Calculated properties

Formula	Space group	System	Theory	Remark	Result
L12 Ni3Ge	-	-4.5% (111) biaxial strain, out-of-plane dimension fixed	CHGNet 0.3.0 (machine-learned potential)	-	energy relative to the unstrained structure 67.77 meV atom⁻¹; average in-plane stress (tensile positive) -25.17 GPa
orthorhombic WGa	Cmcm	-	DFT-r2SCAN	-	mean atomic volume 15 Å^3/atom
trigonal Ta3RuN4	P-3m1	-	optB88-vdW	-	mean atomic volume 11 Å^3/atom
monoclinic SrAgI2Br	C2	-	r2SCAN+D3(BJ)	-	effective mass of electrons 0.29 mₑ
TiPtAu	P4/nmm	-	SG4	-	mean density of states in a window of roughly ±0.2 eV centred on EF 0.420 states/eV per atom
hexagonal RuPd5	P-62m	-	SCAN+rVV10	-	mean atomic volume 14 Å^3/atom
orthorhombic Mg5TiAl2	C222	-	DFT-PBEsol	-	bulk modulus K 54 GPa
Ba2NiHg	R3m	-	DFT-HSE06	-	lowest zone-center optical phonon frequency (negative if imaginary) 43.19 cm⁻¹
monoclinic KSc2NbO6	C2/m	-	DFT-PBEsol	-	effective mass of electrons 1.41 mₑ
rhombohedral AuNiTe2	R-3m	-	DFT-r2SCAN	-	formation enthalpy 0.0 eV per atom
CsO4I	F-43m	-	DFT (LDA)	doubtful	hole conductivity effective mass (directional harmonic mean) 1.756 mₑ
Na2MgHgF6	R3	-1% uniaxial strain along [1-100]	DFT-r2SCAN	without LO-TO splitting	highest phonon wavenumber at q = 0 (without LO–TO splitting) 461 cm⁻¹